| Crystal | System | Method | Remark | Result |
|---|---|---|---|---|
| surface reaction SiH₃Cl* → SiH₃* + Cl* on the silicon-terminated (111) face of C54-phase TiSi₂ at an initial C₆H₆ coverage of 1.7 per nm² | 1.82 nm² cell | optB88-vdW//rev-vdW-DF2 | the same calculation in rev-vdW-DF2 missed its lab check on clean surfaces' barriers; only an estimate, as no saddle converged | reverse activation barrier from the separately adsorbed products 0.49 eV; energy of the transition state relative to the gas-phase reactant -0.31 eV |
| SiHCl₃* dissociation into SiHCl₂* and Cl* on Si-terminated CoSi₂(111) with 5.4 preadsorbed Co atoms per nm² | 1.12 nm² cell | optB88-vdW//rev-vdW-DF2 | the same calculation in rev-vdW-DF2 missed its lab check on clean surfaces' barriers; the program warned about an electronic state; DFT didn't follow the whole path | reverse activation barrier from the separately adsorbed products 1.65 eV; energy of the transition state relative to the gas-phase reactant -0.74 eV |
| bond cleavage in N₂O* to yield N₂* and O* on Ir(111) with an acetylacetonate adlayer of 3.1 ligands nm⁻² | 1.61 nm² cell, acac: acetylacetonate | r2SCAN+rVV10//rev-vdW-DF2 | the same calculation in rev-vdW-DF2 missed its lab check on clean surfaces' barriers; the layer rearranges into a lower form than its reference; the layer has a lower arrangement that the search missed; the search may have missed a lower arrangement of the layer | reverse activation barrier from the separately adsorbed products 1.79 eV |
| SiH₂Cl₂* → SiH₂Cl* + Cl* on Co/Si-terminated CoSi(100) with 3.4 preadsorbed CH₂CHCH₂ per nm² | 1.17 nm² cell | optB88-vdW//rev-vdW-DF2 | the same calculation in rev-vdW-DF2 missed its lab check on clean surfaces' barriers; the layer rearranges into a higher form than its reference, and a lower one may exist; the saddle has no imaginary mode on a rigid slab | reverse activation barrier from the separately adsorbed products 0.84 eV |